transition-state theory on HSE06-D3(BJ)//r2SCAN+rVV10 run on amorphous HfO2 with 6.7 OH/nm², reaction C3H7Cl2OSi* + H2O → C3H8Cl2OSi + OH* at a full inhibitor layer of trichloro(propyl)silane (bound by Si(nPr)Cl3 + H* → SiC3H7Cl2* + HCl; 2.5 per nm²), supercell area 1.19 nm², p_gas = 10 Pa (remark: r2SCAN+rVV10 missed its lab check on layers' densities and losses; one patch of a glass that a learned potential made) finished: Arrhenius activation energy of the reaction from the adsorbed state at 250 °C = 0.93 eV, log10 of the rate constant from the adsorbed state in s⁻¹ at 250 °C = 2.7, log10 of the reverse rate constant in s⁻¹ at 250 °C = 10.4, Arrhenius activation energy for product desorption into the gas phase at 250 °C = 0.89 eV, log10(k_des/s⁻¹) of the gaseous product at 250 °C = 10.1, log10 γ (γ = reaction probability per collision) at 250 °C = -8.1
DFT-r2SCAN run on rock salt-type GaN:Sc (33.3% of cations), zero pressure, one Ga32Sc16N48 SQS (remark: the same calculation in r2SCAN+rVV10 missed its lab check) finished: relative energy with respect to the wurtzite phase = 409.2 meV per formula unit
ωB97M-V/SMD//B3LYP-D4 run on Si–O bond cleavage in Si(OH)3-OSi(OH)3 (SiO2 cluster model) by HO2⁻ in aqueous solution with the anion's O–O bond left intact, associative pathway, 3 additional explicit waters, etchant concentration 1 mol/L (remark: this method missed its lab check) finished: Δ‡G at 25 °C (greatest increase from the reactants or any preceding local minimum) = 58.7 kJ/mol, lg(k/s⁻¹) per bond from Eyring theory at 25 °C and c(etchant) = 1 mol/L = 2.5, Eyring log(k2/M⁻¹ s⁻¹) per bond at 25 °C and infinite dilution = 6.6
DFT-HSE06 run on regular Si-O bond near the interface of orthorhombic Hf0.5Zr0.5O2(100) on amorphous SiO2, 0.6 Å into the amorphous SiO2 from interface 1, total charge 0, reaction: among the atoms of Si-O + H2O, a step that breaks Hf-O, Hf-O and O-H and forms Hf-O and O-H (remark: one path at one site in one model; not checked against measurements) finished: formation energy of the initial state from the neutral site and gas-phase H2O = -0.87 eV, final-state energy relative to the isolated neutral site and gas-phase H2O = 0.60 eV
DFT-PBEsol run on single Ru adatom on Si-substituted Mo(110) (Si in 1/4 of the top layer) (remark: not checked against measurements; the added element's arrangement is assumed) finished: lowest hopping diffusion barrier = 0.972 eV, Ea (exchange mechanism, adatom with surface atom) = 0.808 eV
rev-vdW-DF2//r2SCAN+rVV10 run on a rearranged form of amorphous Al2O3 with OH, after adsorbing 1.8 HF per nm², 1.11 nm² cell (remark: a rebuilt layer, which a real surface needn't reach; one patch of a glass that a learned potential made) finished: vacuum potential energy step change from the unmodified surface, relative to the deep-slab potential = -0.03 eV
scalar-relativistic r2SCAN run on single gas-phase pair of neutral F and Mg atoms, lowest-energy state found, with respect to the isolated atoms (remark: not checked against measurements) finished: interaction energy ΔE_int at 0.1 Å = 8214.5 eV, interaction energy ΔE_int at 0.15 Å = 4260.9 eV, interaction energy ΔE_int at 0.2 Å = 2577.8 eV, interaction energy ΔE_int at 0.25 Å = 1675.8 eV, interaction energy ΔE_int at 0.3 Å = 1122.8 eV, interaction energy ΔE_int at 0.35 Å = 769.7 eV
LC-ωPBE-D3(BJ)/SMD//B3LYP-D4 run on Si–H cleavage reaction of SiH3-H with OH⁻ in water, microsolvated by 3 extra waters, 1 mol/L etchant, associative route, not the most favorable path found (remark: this method missed its lab check) finished: Δ‡G at 25 °C (greatest increase from the reactants or any preceding local minimum) = 82.5 kJ/mol
harmonic transition-state theory on r2SCAN+rVV10//rev-vdW-DF2 run on surface reaction NH3* + Br* → NH2* + HBr* on the Al-terminated Al3Ta(110) surface (remark: the same calculation in rev-vdW-DF2 missed its lab check on barriers) finished: log10 of the reverse reaction rate per site in s⁻¹ at unit coverages and 300 °C = 9.2
ωB97M-V/SMD//B3LYP-D4 run on the aqueous cleavage of the Si-C bond of Si(OSiH3)3-CH3 (a cluster model of a low-k organosilicate) by HF with H3O⁺, 3 further explicit waters, etchant at 1 mol/L, its parts already together, associative path (remark: this method missed its lab check; the change with temperature is unreliable) finished: Δ‡G at 80 °C (greatest increase from the reactants or any preceding local minimum) = 185.5 kJ/mol, log10 of the pseudo-first-order Eyring rate constant per bond in s⁻¹ at 80 °C and 1 mol/L preassociated etchant = -14.6
scalar-relativistic r2SCAN run on single gas-phase pair of neutral Rh and Ir atoms, lowest-lying state found, taken as positive with the positive pole at Ir finished: dipole moment with the atoms 1.5 Å apart = 0.22 D, dipole moment with the atoms 1.6 Å apart = 0.16 D, dipole moment with the atoms 1.8 Å apart = -1.73 D, dipole moment with the atoms 2 Å apart = -1.23 D, dipole moment with the atoms 2.2 Å apart = -1.69 D
LAK + Boltzmann transport with a constant mean free path run on LaNi2AsN (Cmcm), r²SCAN geometry, a < c < b setting (remark: not checked against measurements) finished: three-axis-averaged transverse orbital Δρ/ρ(0) at Bℓ = 100 T nm (ℓ the mean free path) = 2.0 %, three-axis-averaged transverse orbital Δρ/ρ(0) at Bℓ = 1000 T nm (ℓ the mean free path) = 48 %, three-axis-averaged longitudinal orbital magnetoresistance at Bλ = 100 T·nm = 0.69 %, three-axis-averaged longitudinal orbital magnetoresistance at Bλ = 1000 T·nm = 13 %
optB88-vdW//r2SCAN+rVV10 run on bare (100) face of TiN, full inhibitor layer of methoxytrimethylsilane (bound by SiMe3(OMe) → SiC4H11O* + ½ H2), 2.2 molecules per nm² in a 1.78 nm² surface cell (remark: r2SCAN+rVV10 missed its lab check on layers' densities and losses; its electronic state is in doubt; this layer may not form) finished: mean reaction energy per molecule = -0.94 eV, reaction energy for reinstating the most weakly bound molecule in the layer = -1.09 eV
rev-vdW-DF2//r2SCAN+rVV10 run on amorphous WO3 with 4.1 OH per nm² (a model of tungsten's native oxide), reaction O-H* + Hf(NMe2)4 → O-Hf(NMe2)3* + HNMe2 (with further changes of bonds; Hf(NMe2)4 = tetrakis(dimethylamido)hafnium), 1.46 nm² cell (remark: not checked against measurements; includes a surface proton's move; one patch of a glass that a learned potential made; other bonds change too) finished: reaction energy from the separated reactants to the separated products = -3.07 eV
scalar-relativistic LDA run on single gas-phase pair of neutral Ni and Kr atoms, lowest-energy state found, with respect to the isolated atoms (remark: not checked against measurements) finished: interaction energy ΔE_int at 2 Å = -0.370 eV, interaction energy ΔE_int at 2.2 Å = -0.449 eV, interaction energy ΔE_int at 2.4 Å = -0.255 eV, interaction energy ΔE_int at 2.6 Å = -0.267 eV, interaction energy ΔE_int at 2.8 Å = -0.232 eV
DFT-PBEsol run on w-AlN with 18.8% Hf and 6.25% compensating vacancies on the cation sublattice, zero pressure, one Al36Hf9N48 SQS (remark: the same calculation in HSE06 missed its lab check) finished: computed Eg (counting any defect levels) = 2.49 eV